| Compound | Space group | System | Method | Remark | Result |
|---|---|---|---|---|---|
| Pt4Pd3Si | I4/mmm | - | rev-vdW-DF2 | - | density of states within about 0.2 eV of the Fermi level 1.016 states/eV per atom |
| CaAg | Cmcm | - | AM05 | - | density of states within about 0.2 eV of the Fermi level 0.551 states/eV per atom; mean Fermi velocity 5.444 10⁵ m/s |
| WCoCu | #44 | - | vdW-DF3-opt2 | - | density of states within about 0.2 eV of the Fermi level 0.632 states/eV per atom; mean Fermi velocity 3.818 10⁵ m/s |
| HfZrPtN | #187 | - | LDA | - | density of states within about 0.2 eV of the Fermi level 0.742 states/eV per atom |
| VZn₃ | #221 | - | rSCAN | - | density of states within about 0.2 eV of the Fermi level 0.457 states/eV per atom; mean Fermi velocity 3.918 10⁵ m/s |
| V₃Cu₂ | #139 | under 4 GPa pressure | HISS | - | density of states within about 0.2 eV of the Fermi level 0.474 states/eV per atom |
| Cr₆PdPtN₂ | #225 | - | r²SCAN | - | density of states within about 0.2 eV of the Fermi level 1.307 states/eV per atom |
| WVN | #156 | - | r²SCAN | - | density of states within about 0.2 eV of the Fermi level 0.726 states/eV per atom; mean Fermi velocity 5.052 10⁵ m/s; Drude plasma energy (mean over directions) 6.907 eV; Drude plasma energy (in the basal plane) 6.671 eV; Drude plasma energy (along c) 7.356 eV; resistivity times mean free path, ρλ (mean over directions) 5.751 10⁻¹⁶ Ω m² |
| AgSn₂ | #225 | +1.6% equibiaxial strain in (111), other strain components zero | WC | doubtful | density of states within about 0.2 eV of the Fermi level 0.561 states/eV per atom; mean Fermi velocity 10.00 10⁵ m/s |
| BaScHg₂Al₂ | #164 | - | r²SCAN | - | density of states within about 0.2 eV of the Fermi level 0.439 states/eV per atom |
| Sn₃Ge₄C | #156 | - | HSE03 | - | density of states within about 0.2 eV of the Fermi level 0.099 states/eV per atom |
| BaCuInSn | R3m | on the lattice of BaPdInSn | PBEsol | - | density of states within about 0.2 eV of the Fermi level 0.517 states/eV per atom; mean Fermi velocity 3.928 10⁵ m/s; Drude plasma energy (mean over directions) 3.016 eV; Drude plasma energy (in the basal plane) 3.345 eV; Drude plasma energy (along c) 2.216 eV; resistivity times mean free path, ρλ (mean over directions) 27.72 10⁻¹⁶ Ω m² |